tetragonal CaLaAlO4(100) surface (space group I4mm) (9.3 Å film) was studied in MACE-MPA-0 (machine-learned potential), where its γ_surf equals 1.28 J/m².